{"formula": "Mo₃HfN₄", "sg": "#164", "case": "-1.5% biaxial strain in the (0001) plane", "xc": "DFT-r2SCAN", "lattice strain Δd/d0 of the (0001) planes [%]": 0.900}